When one bismuth and one strontium atom with their lattice sites swapped in Bi<sub>2</sub>Sr<sub>2</sub>O<sub>2</sub>Te<sub>3</sub> (No. 12) (charge: 0) is calculated with r2SCAN+rVV10, the energy to exchange two nearby atoms is 0.69 eV. We ran r2SCAN on Ge and Zn on each other's sites in YZnGe (P63/mmc) (charge: 0) and found that its energy to exchange two nearby atoms is 1.12 eV. When Bi and Ni on each other's sites in BiNiO3 (P21/m) (charge: 0) is calculated with r2SCAN+U, the energy to exchange two nearby atoms is 1.67 eV. When one bismuth and one manganese atom with their lattice sites swapped in monoclinic MnBiO<sub>3</sub> (No. 15) (charge: 0) is calculated with r2SCAN+U, the energy to exchange two nearby atoms is 2.21 eV. We ran r2SCAN on C and Ta on each other's sites in Ta2C (Pnnm) (charge: 0) (remark: ends as another defect, in which an exchanged atom lies far from the site that it was given) and found that its energy to exchange two nearby atoms is 14.77 eV. We ran r2SCAN on one copper and one indium atom with their lattice sites swapped in chalcopyrite InCuS<sub>2</sub> (No. 122) (charge: 0) and found that its energy to exchange two nearby atoms is 0.99 eV. When one titanium and one vanadium atom with their lattice sites swapped in VTiN<sub>2</sub> (No. 123) (charge: 0) is calculated with r2SCAN, the energy to exchange two nearby atoms is 0.19 eV.